Calculated properties

compound	method	remark	log10 of the upper limit to the high-pressure-limit rate constant (s⁻¹) at 200 °C	log10 of the upper limit to the high-pressure-limit rate constant (s⁻¹) at 300 °C	log10 of the upper limit to the high-pressure-limit rate constant (s⁻¹) at 400 °C
gas-phase reaction Si(NMe2)2(OH)2 → Si(NMe2)(OH)2 + NMe2	a collision-limit estimate on CCSD(T)//PBE0-D3(BJ)	not checked against measurements	-26.7	-18.5	-12.8